Calculated properties

DFT (r2SCAN) predicts that the Ca_{Hf}-Va_{O} associate in monoclinic hafnium oxide (O sublattice position coordinated by 3 Hf atoms, mean separation 2.08 Å, total spin magnetization 0 μB (charge state +2), 1 μB (charge state +1), metastable state of the +1 defect) (remark: one charge is never the lowest (negative U); from an extrapolated curve; such values missed their lab check) has an E(q = +2, R_eq of q = +1) − E(q = +2, R_eq of q = +2) of 3.60 eV.
DFT (r2SCAN) gives a P_{N} center in wurtzite aluminum nitride in P63mc, hexagonal (overall spin moment 0 μB when the defect charge is +2, 1 μB when it is +1, metastable arrangement when it is +2) (remark: one charge would lose its carrier to a band; from an extrapolated curve; such values missed their lab check) an E(q = +2, R_eq of q = +1) − E(q = +2, R_eq of q = +2) of 0.61 eV.
DD-r2SCAN predicts that the Al_{Ga}-Va_{Ga} associate in α-gallium nitride (spin-polarized, total moment 1 μB at charge state -2 and 0 μB at charge state -3) (remark: such values missed their lab check) has an E(q = -2, R_eq of q = -3) − E(q = -2, R_eq of q = -2) of 0.60 eV, a S (q = -2, from the q = -3 geometry) of 14, an accepting-mode phonon energy ħΩ for charge state -2, along the -2/-3 configuration coordinate of 38 meV, an E(q = -3, R_eq of q = -2) − E(q = -3, R_eq of q = -3) of 0.67 eV, a S (q = -3, from the q = -2 geometry) of 14 and an accepting-mode phonon energy ħΩ for charge state -3, along the -2/-3 configuration coordinate of 42 meV.